Simulation summary

gas-phase dissociation ZnEt(NiPr2)⁺ → ZnEt + NiPr2⁺ (rearranged) by ωB97M-V//ωB97X-D3(BJ) (remark: not checked against measurements) → dissociation energy at 0 K 0.66 eV
gas-phase dissociation NbF4(NEtMe)⁻ → NbF4 + NEtMe⁻ by ωB97M-V//ωB97X-D3(BJ) (remark: not checked against measurements) → dissociation energy at 0 K 4.11 eV
gas-phase fragmentation [InCl3(CO)]⁻ (weakly associated fragments) → [InCl2(CO)]⁻ + Cl by ωB97M-V//ωB97X-D3(BJ) (remark: not checked against measurements) → dissociation energy at 0 K 2.75 eV
gas-phase dissociation IrCp(CO)(thf)⁻ (in loosely held pieces) → IrCp(thf)⁻ (as loosely held pieces) + CO, thf: tetrahydrofuran by ωB97M-V//ωB97X-D3(BJ) (remark: not checked against measurements; a ground state's spin is unsure) → dissociation energy at 0 K 3.27 eV